{"compound": "baddeleyite-type HfO2", "system": "Mn_Hf, charge +1, spin 2, about C1 symmetry, nucleus: O with 1 Mn at 1.84 Å and 2 Hf at 2.09 to 2.15 Å, 1.84 Å from the atom with the most spin", "method": "HSE06", "remark": "the ground state is unsure", "a_iso(¹⁷O) [MHz]": 0.87, "¹⁷O axial hyperfine parameter b with A∥ = a + 2b [MHz]": 3.71, "e²qQ/h for ¹⁷O [MHz]": -5.02, "asymmetry of the EFG tensor": 0.31, "integrated spin magnetization in the atom's Voronoi volume [electrons]": 0.016, "s-projected spin magnetization within the atom's PAW sphere [electrons]": -0.001}
{"compound": "quartz (SiO2)", "space_group": "P3221, trigonal", "system": "N_O–N_O complex, charge +1, spin 1/2, about C1 symmetry, nucleus: O with 2 Si at 1.60 to 1.62 Å, 2.74 Å from the atom with the most spin", "method": "r2SCAN on HSE06 geometries", "remark": "in a test radical the isotropic part was over 25% off the all-electron value", "a_iso(¹⁷O) [MHz]": -5.13, "¹⁷O axial hyperfine parameter b with A∥ = a + 2b [MHz]": -4.51}
{"compound": "α-Al2O3", "space_group": "R-3c, rhombohedral", "system": "C_Al–V_Al complex, charge +2, spin 2, about C1 symmetry, nucleus: O with 3 Al at 1.87 to 1.94 Å, 5.07 Å from the atom with the most spin, mean of 2 alike", "method": "HSE06", "remark": "the ground state is unsure", "a_iso(¹⁷O) [MHz]": -12.0, "¹⁷O axial hyperfine parameter b with A∥ = a + 2b [MHz]": -30.2, "e²qQ/h for ¹⁷O [MHz]": -13.1, "asymmetry of the EFG tensor": 0.20, "integrated spin magnetization in the atom's Voronoi volume [electrons]": 0.776, "s-projected spin magnetization within the atom's PAW sphere [electrons]": 0.012}
{"compound": "InGaZnO4", "space_group": "P2/m, monoclinic", "system": "Al_Ga–V_Zn complex, Ga and Zn ordered in rows, charge -1, spin 1/2, about C1 symmetry, nucleus: O with 1 Ga at 1.90 Å and 1 Zn at 1.99 Å, with the most spin", "method": "HSE06", "remark": "this charge is never the stable one", "a_iso(¹⁷O) [MHz]": -47.9, "¹⁷O axial hyperfine parameter b with A∥ = a + 2b [MHz]": -127, "e²qQ/h for ¹⁷O [MHz]": -13.7, "asymmetry of the EFG tensor": 0.39, "integrated spin magnetization in the atom's Voronoi volume [electrons]": 0.850, "s-projected spin magnetization within the atom's PAW sphere [electrons]": 0.012}
{"compound": "cubic In2O3", "system": "Si_In–O_i complex, charge 0, spin 1/2, on the In site with 6 O at a mean 2.19 Å, about C1 symmetry, nucleus: O with 1 Si at 1.62 Å and 1 In at 2.47 Å, part of the defect, 2.09 Å from the atom with the most spin", "method": "DD-PBE0 on HSE06 geometries", "remark": "this charge is never the stable one", "a_iso(¹⁷O) [MHz]": -132, "¹⁷O axial hyperfine parameter b with A∥ = a + 2b [MHz]": -46.6, "integrated spin magnetization in the atom's Voronoi volume [electrons]": 0.279}
{"compound": "baddeleyite (ZrO2)", "system": "Al_Zr, charge +1, spin 1, about C1 symmetry, nucleus: O with 3 Zr at 2.03 to 2.21 Å, 2.73 Å from the atom with the most spin", "method": "PBEsol on HSE06 geometries", "remark": "a lower, rearranged state exists", "a_iso(¹⁷O) [MHz]": -3.75, "¹⁷O axial hyperfine parameter b with A∥ = a + 2b [MHz]": -6.66, "e²qQ/h for ¹⁷O [MHz]": -1.52, "integrated spin magnetization in the atom's Voronoi volume [electrons]": 0.088}
{"compound": "sinoite (Si2N2O)", "system": "V_O, charge +1, spin 1/2, about Cs symmetry, nucleus: O with 2 Si at 1.62 to 1.63 Å, 4.13 Å from the atom with the most spin, mean of 2 alike", "method": "r2SCAN on HSE06 geometries", "remark": "this charge is never the stable one; in a test radical the isotropic part was over 25% off the all-electron value", "a_iso(¹⁷O) [MHz]": -1.75, "¹⁷O axial hyperfine parameter b with A∥ = a + 2b [MHz]": -0.62}